First-principles data

Crystal  Symmetry  Method  Lowest optical-branch frequency at the BZ center (negative for an imaginary mode) [cm⁻¹]  Phonon-limited in-plane resistivity ρ_ab at 300 K [micro-ohm cm]  c-axis resistivity due to electron-phonon scattering at 300 K [micro-ohm cm]  Electron-phonon mass enhancement parameter λ  Electronic mean free path at T = 300 K [nm]
MgAuZn2  I4/mmm  DFT (PBEsol)  108.6  5.497  10.77  0.257  20.53